Calculated properties

At the DFT-HSE06 level, a (010)-oriented IrLa2MgO6 surface (space group P2_1/c) (8.4-Å-thick slab) shows an electron affinity of 3.8 eV.

According to SOGGA, the (11-20) surface plane of rubidium hexafluororuthenate(V) (space group R-3m) (11.7-Å-thick slab) has an electron affinity of 6.4 eV.

At the DFT-PBEsol level, the (010) surface of CaBi2O4 (space group Fdd2) (6.0 Å film) shows an electron affinity of 2.9 eV.

At the DFT-r2SCAN level, a (110)-oriented AgBiSr surface (space group F-43m) (7.5-Å-thick slab) shows an electron affinity of 3.3 eV.